First-principles data

(1 0 1)-oriented Sc2HfP2 surface in P4/mbm, slab thickness = 12.7 Å / HSE12 / average DOS within approximately ±0.2 eV of the Fermi level 0.473 states/eV per atom
(1 1 0)-oriented V3Cr2Ru surface in P4/mmm, slab thickness = 4.1 Å / DFT-r2SCAN / nearest-neighbor distance averaged over all atoms 2.362 Å / z_max − z_min of the slab's atomic positions 1.992 Å / shortest interatomic distance 2.339 Å
Mg2LaPt2 in P4/mmm, neutral La-on-Mg antisite, 30-atom cell, from the pure elements / DFT-r2SCAN / E_form 0.99 eV
LaPdIn in P31m, neutral Pd vacancy (next to 6 In and 3 La), 27-atom cell / DFT-PBEsol / average DOS within approximately ±0.4 eV of the Fermi level 0.686 states/eV per atom